Calculated properties

compound & symmetry & case & expt. & method & remark & result \\
\hline
fergusonite lanthanum niobate & C2/c & molybdenum substituting for lanthanum, 1 out of 4 & - & PBEsol & doubtful: differences from other cells or methods may come from unequal k-meshes, smearings or other settings & largest spin moment on one atom 1.774 μB \\
CuZn2WO6 & P1 & - & - & r2SCAN+rVV10 & - & largest spin moment on one atom 0.670 μB \\
TiMnTe4 & P-3m1 & Nb substituting for Ti, 1 in 4 & - & HSEsol & - & largest spin moment on one atom 3.942 μB \\
orthorhombic MnAlSi & Pnma & (010)-oriented surface, 9.1-Å-thick slab & - & PBEsol & - & largest spin moment on one atom 2.896 μB \\
FePd2O6 & - & two-dimensional crystal & - & r2SCAN & - & largest spin moment on one atom 3.445 μB \\
trigonal InMnVF6 & P312 & - & - & mBEEF & - & largest spin moment on one atom 4.629 μB \\
rhombohedral NaCrSe2 & R3m & (11-20)-oriented surface, 9.3-Å-thick slab & - & rMS-RPBEl & - & largest spin moment on one atom 3.159 μB \\
trigonal Al3P2As & P3m1 & neutral arsenic vacancy, supercell of 24 atoms & - & r2SCAN & - & largest spin moment on one atom 0.070 μB \\
NaNiF3 & Cmcm & - & NaNiF3 (perovskite, Pnma): ordered moment = 2.2 μB (for Ni, neutron diffraction) & PBEsol+U & not the ground state & largest spin moment on one atom 1.829 μB \\
In6ReO12 & R-3 & - & - & LDA & - & largest spin moment on one atom 0.570 μB \\
orthorhombic CoAg2Cu & Pmm2 & - & - & r2SCAN+rVV10 & doubtful: the run may have ended in a false, metastable or unconverged electronic or spin state & largest spin moment on one atom 2.065 μB \\
monoclinic CuWO3F2 & P21/m & - & - & AK13 & - & largest spin moment on one atom 0.734 μB \\
orthorhombic Rb2CuCl2Br2 & Cmce & - & - & LDA+U & - & largest spin moment on one atom 0.480 μB \\
Ca2CrTaO6 & C2/m & Ti substituting for Cr, 1 in 4 & - & vdW-DF-C09 & not the ground state & largest spin moment on one atom 2.572 μB \\
monoclinic MnRhCl6 & C2 & two-dimensional crystal, 2 layers thick & - & MS-PBEl & - & largest spin moment on one atom 3.792 μB \\
TiTaO4 & P21/c & neutral Ta-on-Ti antisite, 36-atom cell & - & HISS & doubtful: the run may have ended in a false, metastable or unconverged electronic or spin state & largest spin moment on one atom 0.786 μB \\
CoSb2O6 & P-31m & (10-10) surface, 9.0 Å film & - & PBEsol & not the ground state & largest spin moment on one atom 2.603 μB \\
Cs2NaTiF6 & Fm-3m & (110) surface, 12.3 Å film & - & HSE06 & - & largest spin moment on one atom 0.776 μB \\
hexagonal BaMn3As3 & P63/m & (0001)-oriented surface, 4.1-Å-thick slab & - & PBEsol & - & largest spin moment on one atom 0.000 μB \\
orthorhombic Cs2MnSe2 & Ibam & - & - & TASK & not the ground state & largest spin moment on one atom 4.510 μB \\
delafossite LaCuO2 & R-3m & titanium substituting for copper, 1 out of 8 & - & r2SCAN & doubtful: differences from other cells or methods may come from unequal k-meshes, smearings or other settings & largest spin moment on one atom 1.223 μB \\
Mn2CoO6 & P-31m & - & - & r2SCAN & - & largest spin moment on one atom 2.891 μB \\
SrSiV2O8 & P-3 & neutral O vacancy (3-fold site), 36-atom cell & - & PBEsol & doubtful: the result may have an error that comes from the set-up or the analysis & largest spin moment on one atom 0.608 μB \\
tetragonal zinc silicate & I-42d & platinum substituting for zinc, 1 out of 8 & - & PBEsol & doubtful: two programs disagree under PBEsol & largest spin moment on one atom 1.292 μB \\
cubic HfFeCo4 & F-43m & - & - & HSE06 & - & largest spin moment on one atom 3.335 μB \\
triclinic KAgReBr5Cl & P1 & - & - & HSE06 & - & largest spin moment on one atom 2.625 μB; energy of mixing from KAgReCl6 and KAgReBr6 in the P312 structure -0.614 meV/atom \\
BaSrLa2CoTe2O12 & R3 & - & - & OFR2 & - & largest spin moment on one atom 2.605 μB \\
tetragonal Cs2IrClBr5 & I4mm & (100)-oriented surface, 7.4-Å-thick slab & - & r2SCAN+D3(BJ)-ATM & - & largest spin moment on one atom 0.597 μB \\
Pt3AgCu8 & - & (001) surface slab, ~13 Å thick ({111} of the parent cubic lattice), outermost Cu replaced by Ni & - & r2SCAN & doubtful & largest spin moment on one atom 0.900 μB \\
tetragonal TiV2MoO10 & P4 & neutral oxygen vacancy (next to 1 Mo), supercell of 28 atoms & - & TM & doubtful: differences from other cells or methods may come from unequal k-meshes, smearings or other settings & largest spin moment on one atom 1.227 μB \\
monoclinic NiVO4 & C2/m & (001)-oriented surface, 12.0-Å-thick slab & - & HSE06 & - & largest spin moment on one atom 1.014 μB \\
tetragonal Cs3CdCl5 & I4/mcm & neutral cesium vacancy (10-fold site), supercell of 36 atoms & - & r2SCAN & - & largest spin moment on one atom 0.220 μB \\